First-principles data

formula; symmetry; case; theory; remark; surface energy [J/m2]
Cd₂SeTe (100) surface; Pmn2₁, #31; 8.9 Å thick layer; bond-order (force field); -; 0.64
Mg4SeTe3; R3m; (11-20) surface, 4.5 Å film; PBEsol+D3(BJ); doubtful: it includes the strain energy of another functional's geometry; 0.54
Rb₂FrBr₃ (10-10) surface; P-3m1, #164; 8.6 Å thick layer; r2SCAN+SOC; doubtful: it includes the strain energy of another functional's geometry; 0.29
Heusler Ni₂MgSb (110) surface; -; 6.5 Å thick layer; PBEsol; -; 0.99
InSc₂N₃ (001) surface; P4/nmm, #129; 13.6 Å thick layer; r2SCAN; -; 0.96
Fr2HgF2Cl2; I4/mmm; (001) surface, 8.0 Å film; PET-MAD-S 1.6 (machine-learned potential); -; 0.10
BiNiTe (11-20) surface; P3m1, #156; 16.0 Å thick layer; SevenNet-l3i5 (machine-learned potential); -; 0.46
SnNaF₂Cl (010) surface; P2₁/m, #11; 9.9 Å thick layer; HISS; doubtful: it includes the strain energy of another functional's geometry; 0.17
InCuPdTi (110) surface; F-43m, #216; 4.4 Å thick layer; HSE06; doubtful: it includes the strain energy of another functional's geometry; 1.45
ZnAg₂Sc (001) surface; Cmcm, #63; 9.2 Å thick layer; LDA; doubtful: it includes the strain energy of another functional's geometry; 1.62
Y₃PTe₂ (10-10) surface; P-3m1, #164; 14.3 Å thick layer; LDA; doubtful: it includes the strain energy of another functional's geometry; 1.27
ZnNi₂Sc (110) surface; P4/mmm, #123; 11.0 Å thick layer; LDA; doubtful: it includes the strain energy of another functional's geometry; 1.55
Ni₂LiSi (110) surface; Fm-3m, #225; 9.7 Å thick layer; PBEsol; -; 1.51
BaCuBi; P-6m2; (11-20) surface, 6.9 Å film; r2SCAN; -; 0.66
NiMnN₂ (110) surface; I-42d, #122; 6.0 Å thick layer; MACE-MPA-0 (machine-learned potential); -; 0.74
MgAl2GeO6; C2/c; (001) surface, 10.0 Å film; PBEsol; -; 1.08
Al₂GeO₅ (001) surface; Cmcm, #63; 4.7 Å thick layer; PBEsol; -; 1.85
GaIn₃Te₄ (11-20) surface; R-3m, #166; 8.6 Å thick layer; PBEsol; -; 0.33
Sc3Zn7Ga2; C2/m; (100) surface, 4.2 Å film; r2SCAN; -; 1.12
InCuRhNb (110) surface; F-43m, #216; 11.1 Å thick layer; PBEsol; -; 1.86
AlPd₈ (001) surface; I4/mmm, #139; 7.7 Å thick layer; MACE-MPA-0 (machine-learned potential); -; 1.55
Ag₃Mg₄ (100) surface; I4/mmm, #139; 5.0 Å thick layer; PBEsol; -; 1.12
Ni₃P (001) surface; Cmcm, #63; 9.9 Å thick layer; HSE06; doubtful: it includes the strain energy of another functional's geometry; 2.00
Cu8In; I4/mmm; (100) surface, 7.8 Å film; r2SCAN; -; 1.57